Simulation summary

| crystal | symmetry | theory | heat of formation [eV per atom] |
|---|---|---|---|
| ordered Al1.5Ga0.5PN | I4/mmm, no. 139 | PET-OMAD-S (machine-learned potential) | -0.14 |